1. corundum (Al2O3), nearest-neighbor Y_Al–Ga_Al pair, charge +1, spin 1/2, about C1 symmetry, nucleus: Al with 6 O at 1.83 to 1.95 Å, 1.93 Å from the atom with the most spin: DD-PBE0 on HSE06 geometries (remark: the isotropic part lacks core polarization) isotropic ²⁷Al hyperfine coupling a -17.0 MHz, axial ²⁷Al hyperfine coupling b (A∥ = a + 2b) 1.30 MHz
2. Al1 N1, nearest-neighbor V_N–Be_Al pair, charge -1, spin 1/2, about Cs symmetry, nucleus: Al with 3 N at 1.92 to 1.96 Å, 2.98 Å from the atom with the most spin, mean of 2 alike: r2SCAN on HSE06 geometries (remark: the isotropic part lacks core polarization) isotropic ²⁷Al hyperfine coupling a 79.1 MHz, axial ²⁷Al hyperfine coupling b (A∥ = a + 2b) 14.6 MHz